We ran r2SCAN + T-matrix on gadolinium on the aluminum site (Gd_Al) in AlN (charge-neutral) (remark: not checked against measurements) and found that its lowest resonant phonon-scattering frequency (sharp or broad, from the scattering phase shifts) is 3.0 THz.

We ran PBEsol (partly with r2SCAN force constants) + T-matrix on tin on the silicon site (Sn_Si) in 3C-SiC (charge-neutral) (remark: not checked against measurements; from a small supercell, whose images affect the defect strongly) and found that its lowest resonant phonon-scattering frequency (sharp or broad, from the scattering phase shifts) is 4.6 THz.

When phosphorus on the nitrogen site (P_N) in β-Si₃N₄ (Wyckoff 6h (N), charge +1, spin-polarized with 1 unpaired electron) is calculated with PBEsol (partly with r2SCAN force constants) + T-matrix (remark: not checked against measurements; the defect's scattering is probably a little low; a charged defect's resonance can depend on the cell's size; leaves out scattering by the defect's spin or reorientation; this method makes the pure crystal's conductivity far too high; rough, as an atom is too loosely held to be harmonic), the lowest resonant phonon-scattering frequency (sharp or broad, from the scattering phase shifts) is 2.3 THz.

When a vacant In lattice site in InAs (net charge -3 e) is calculated with PBEsol (partly with r2SCAN force constants) + T-matrix (remark: not checked against measurements; the defect's scattering is probably a little low; a charged defect's resonance can depend on the cell's size; from a small supercell, whose images affect the defect strongly; the host's gap nearly or wholly closes in this functional; a lower structure may have been missed; this charge state may not be the stable one), the lowest resonant phonon-scattering frequency (sharp or broad, from the scattering phase shifts) is 2.2 THz.

When interstitial V in diamond cubic Si (Fd-3m) (charge +2, 3 unpaired electrons) is calculated with HSE06 (partly with r2SCAN force constants) + T-matrix (remark: not checked against measurements; leaves out scattering by the defect's spin or reorientation), the lowest resonant phonon-scattering frequency (sharp or broad, from the scattering phase shifts) is 6.6 THz.

When arsenic on the boron site (As_B) in BN (F-43m) (defect charge +1, spin magnetic moment 1 μB) is calculated with HSE06 (partly with r2SCAN force constants) + T-matrix (remark: not checked against measurements; the defect's scattering is probably a little low; a charged defect's resonance can depend on the cell's size; leaves out scattering by the defect's spin or reorientation; from a small supercell, whose images affect the defect strongly), the lowest resonant phonon-scattering frequency (sharp or broad, from the scattering phase shifts) is 7.9 THz.

We ran HSE06 (partly with r2SCAN force constants) + T-matrix on B on Ga's site in α-Ga2O3 (R-3c) (charge +4, B relaxed off the site) (remark: not checked against measurements; the defect's scattering is probably a little low; a charged defect's resonance can depend on the cell's size; rough, as an atom is too loosely held to be harmonic) and found that its lowest resonant phonon-scattering frequency (sharp or broad, from the scattering phase shifts) is 1.1 THz.

We ran PBEsol (partly with r2SCAN force constants) + T-matrix on C on In's site in bixbyite In2O3 (Ia-3) (C2-symmetric In site, charge +1, C relaxed off the site, like an interstitial beside a vacancy) (remark: not checked against measurements; the defect's scattering is probably a little low; a charged defect's resonance can depend on the cell's size; rough, as an atom is too loosely held to be harmonic) and found that its lowest resonant phonon-scattering frequency (sharp or broad, from the scattering phase shifts) is 2.2 THz.